Computed values

| Formula | Space group | Method | Onset of strong absorption (10 per μm) [eV] | Reflectance at 589 nm [%] | Refractive index at 589 nm | Extinction coefficient at 589 nm | Refractive index at 193 nm | Extinction coefficient at 193 nm |
|---|---|---|---|---|---|---|---|---|
| rhombohedral O6ScTiY2 | R-3, No. 148 | HSE06 | 2.532 | 15.14 | 2.274 | 0.000 | 2.590 | 0.133 |
| Sr2MgAsPO8 | R3m | r2SCAN | 6.105 | 8.044 | 1.792 | 0.000 | 2.161 | 0.211 |